[DFT (PBEsol)] ordered Cs₀.₅K₂.₅P (P3m1, trigonal), in the RbK₅P₂ lattice: elastic constant C33 = 37.91 GPa, elastic constant C44 = 5.24 GPa, Poisson's ratio (Hill average) = 0.329, longitudinal speed of sound in a polycrystal = 3.292 km/s, transverse speed of sound in a polycrystal = 1.663 km/s, elastic Debye temperature = 170.2 K
[hybrid DFT (HSE06)] CsK₂F₃ (P3̄m1, trigonal): elastic constant C33 = 42.32 GPa, elastic constant C44 = 17.74 GPa, Poisson's ratio (Hill average) = 0.264, longitudinal speed of sound in a polycrystal = 3.705 km/s, transverse speed of sound in a polycrystal = 2.098 km/s, elastic Debye temperature = 247.9 K
[DFT (PBEsol)] Ti₅WRu₄ (P4/mmm, tetragonal), in the V₅WRu₄ lattice: elastic constant C33 = 520.9 GPa, elastic constant C44 = 112.4 GPa, Poisson's ratio (Hill average) = 0.319, longitudinal speed of sound in a polycrystal = 6.823 km/s, transverse speed of sound in a polycrystal = 3.517 km/s, elastic Debye temperature = 494.4 K
[DFT (r2SCAN)] Sc4AuCu2Ga (R-3m): elastic constant C33 = 180.7 GPa, elastic constant C44 = 40.75 GPa, Poisson's ratio (Hill average) = 0.304, longitudinal speed of sound in a polycrystal = 4.896 km/s, transverse speed of sound in a polycrystal = 2.597 km/s, elastic Debye temperature = 329.4 K
[DFT (LDA)] tin ditelluride (I4/mcm, tetragonal), in the PbTe₂ lattice: elastic constant C33 = 44.86 GPa, elastic constant C44 = 15.30 GPa, Poisson's ratio (Hill average) = 0.354
[DFT (PBEsol)] La2PdZnO6 (R-3): elastic constant C33 = 236.5 GPa, elastic constant C44 = 46.66 GPa, Poisson's ratio (Hill average) = 0.360, longitudinal speed of sound in a polycrystal = 5.640 km/s, transverse speed of sound in a polycrystal = 2.635 km/s, elastic Debye temperature = 384.1 K
[hybrid DFT (HSE06)] Sr₄CaHg (P4/mmm, tetragonal): elastic constant C33 = 20.57 GPa, elastic constant C44 = 10.25 GPa, Poisson's ratio (Hill average) = 0.278, longitudinal speed of sound in a polycrystal = 2.720 km/s, transverse speed of sound in a polycrystal = 1.507 km/s, elastic Debye temperature = 139.3 K
[r2SCAN+D3(BJ)] P2Se3 (P-3m1): elastic constant C33 = 48.97 GPa, elastic constant C44 = 9.77 GPa, Poisson's ratio (Hill average) = 0.265